DFT results

vdW-DF-C09 predicts that IrMnP2Sr (space group #119) (remark: doubtful: it includes the strain energy of another functional's geometry) has a formation energy per atom of -0.86 eV/atom.

r2SCAN+SOC gives a Na_{W} center in Rh3W (space group #194) (1 in 6) a ΔE_sub of 1.80 eV.

PET-MAD-S 1.6 (machine-learned potential) gives BaCaSn2Zn2 (space group #164) (remark: doubtful: it relaxed to a cell whose proportions differ from the given one's by over 8%) a lowest zone-centre optic mode frequency (negative when imaginary) of 60.52 1/cm.

r2SCAN predicts that Bi4CoNi3Zr4 (space group #215) has a Debye temperature from elastic constants of 289.3 K.

r2SCAN gives PdSrZn (space group #62) a computed band gap of 0.00 eV.

PBEsol predicts that Mo6V (space group #166) has a near-Fermi-level density of states (DOS, window half-width ≈ 0.4 eV) of 0.560 states/eV per atom.

HSE06 predicts that a (010)-oriented surface of O4PdPtRb2 (space group #38) (9.7 Å film) has a work function φ of 3.84 eV.

LDA gives BaNbO6SrTa (space group #216) a near-Fermi-level density of states (DOS, window half-width ≈ 0.4 eV) of 0.250 states/eV per atom.

r2SCAN+SOC predicts that a (010)-oriented surface of BPt2 (space group #70) (6.4 Å film) has a work function φ of 5.39 eV.

r2SCAN predicts that a C_{N} center (next to 2 Ga and 2 In) in ordered In0.25Ga0.75N (space group #25) (1 in 16) has a ΔE_sub of 3.17 eV.

PBEsol gives InLa3Ru (space group #194) a single-crystal elastic constant C33 of 96.06 GPa, a single-crystal elastic constant C44 of 24.74 GPa, a Poisson's ratio (Hill) of 0.258, a polycrystalline longitudinal sound velocity of 3.334 km s⁻¹, a transverse wave speed cT in a polycrystalline solid of 1.904 km s⁻¹ and a Debye temperature from elastic constants of 206.1 K.

MACE-MPA-0 (machine-learned potential) predicts that AsCu2LaP (space group #63) has a transverse wave speed cT in a polycrystalline solid of 2.159 km s⁻¹ and a Debye temperature from elastic constants of 275.7 K.